Simulation summary

tantalum at the Σ3 (111)[1-10] symmetric tilt grain boundary in fcc iridium, one segregated atom for every 0.77 nm² of boundary
functional: DFT (r2SCAN)
remark: this method missed its lab check
ΔE_seg for the most stable segregation site, bulk Ir substitutional reference (negative = attractive): -0.11 eV